| compound | symmetry | case | method | perpendicular offset Δz of H above the highest-lying atom of the film [Å] | shortest H(ads)–Ru interatomic distance [Å] | shortest H(ads)–Al interatomic distance [Å] |
|---|---|---|---|---|---|---|
| RuAl | Pm-3m | freestanding 0.78 nm (111) film, 9 atomic layers, both faces Al-terminated, with 6.5 H atoms/nm² adsorbed in an ordered layer on the top face | r2SCAN | 0.89 | 1.68 | 2.02 |